monoclinic ZrO2 [P21/c], C on Zr's site by r2SCAN with HSE06 band edges (remark: further charges may be stable) → unpaired electron count at charge +4 0.00, unpaired electron count at charge +1 1, unpaired electron count at charge 0 0.00, unpaired electron count at charge -2 0.00, unpaired electron count at charge -3 1
TaNd3O7(001) surface [C2221], top layer Nd2O3, then O, from the bulk band edges by HSE06 (remark: 4f levels left out) → CBM depth below vacuum -0.05 eV
BaTiO3 [C2221], Ti vacancy, site 8c at 0.02 0.33 0.85 by HSE06 → transition level ε(2+/1+) measured from the VBM 0.60 eV, transition level ε(2+/1+) measured down from the CBM 3.00 eV, transition level ε(1+/0) measured from the VBM 0.63 eV, transition level ε(1+/0) measured down from the CBM 2.97 eV, transition level ε(0/2-) measured from the VBM 1.15 eV, transition level ε(0/2-) measured down from the CBM 2.46 eV
Nb2Cs3Cl9(10-10) surface [P63/mmc], top layer half a plane of CsCl, then 2 Cl, CsNb, Cl, 2 Cl, Cl, CsNb, 2 Cl and CsCl, from the bulk band edges by r2SCAN+rVV10 → CBM depth below vacuum 3.40 eV
SrSn2P2 [R-3m] by r2SCAN+rVV10 → theoretical band gap in the presence of spin-orbit coupling 0.00 eV
bixbyite In2O3, silicon–molybdenum defect pair (Si_In–Mo_In) by r2SCAN → pairing energy ((Mo_In-Si_In)[4+] formed from Mo_In[3+] + Si_In[1+], positive if bound) -0.39 eV, pairing energy ((Mo_In-Si_In)[3+] formed from Mo_In[2+] + Si_In[1+], positive if bound) -0.14 eV, pairing energy ((Mo_In-Si_In)[2+] formed from Mo_In[1+] + Si_In[1+], positive if bound) -0.10 eV
rhombohedral YOF, boron hopping between interstitial positions, charge state +3 by r2SCAN (remark: In r2SCAN a form with the displaced host atom further from the guest, or the host further rearranged, lies up to 0.2 eV below the lowest compact form; In r2SCAN the search met a form with two or more host atoms on other elements' sites, 1.2 eV under the path's top; this method missed its lab check) → migration barrier in the (0 0 1) plane 1.03 eV
In8As7P [F-43m], neutral As vacancy, site 4a at 0 0 0, As-rich by r2SCAN+rVV10 → formation energy of the unrelaxed defect 2.71 eV, change in total magnetic moment 0.9 μ_B
β-GeS2, neutral sulfur vacancy, in the sulfur-rich limit, 4e position at fractional coordinates 0.33, 0.24, 0.86 by r2SCAN+rVV10 → formation energy E_f 1.39 eV
Pt4ZrHf2Sb4 [I-42m], antimony vacancy, 4e Wyckoff site, (x, y, z) = (0, 0, 0.27) by HSE06 → transition level ε(2-/3-) measured from the VBM 1.37 eV, transition level ε(2-/3-) measured down from the CBM 0.10 eV
InS [Pnnm], selenium replacing sulfur by HSE06 → transition level ε(2+/0) measured from the VBM 0.09 eV, transition level ε(2+/0) measured down from the CBM 2.11 eV
ZnBa2Se3(101) surface [Pnma], top layer Ba, then 2 Se and Se by r2SCAN+rVV10 → theoretical energy gap at the surface 1.71 eV
TaTe4I [P-1], tellurium vacancy, Wyck. 2i, x/a = 0.12, y/b = 0.33, z/c = 0.67 by r2SCAN+rVV10 with HSE06 band edges (remark: further charges may be stable) → transition level ε(2+/0) measured from the VBM 0.30 eV, transition level ε(2+/0) measured down from the CBM 0.38 eV, transition level ε(0/2-) measured from the VBM 0.60 eV, transition level ε(0/2-) measured down from the CBM 0.07 eV
K2Cd(SeO3)2 [R-3m], Cl on O's site by r2SCAN with HSE06 band edges → unpaired electron count at charge +1 0.00, unpaired electron count at charge 0 1, unpaired electron count at charge -1 0.00
Ba2LiN(110) surface [P42/nmc], top layer LiBa, then N by r2SCAN+rVV10 → surface energy 0.32 J m-2
AlGa3N4 [Pm], antisite nitrogen on the aluminum sublattice by r2SCAN with HSE06 band edges → PL FWHM (300 K, hole capture, initial charge 0) 0.47 eV